Q: What does DFT-HSE06 give for Cs3CdTe3 [P-1, triclinic]?
A: The theoretical least direct gap is 1.98 eV.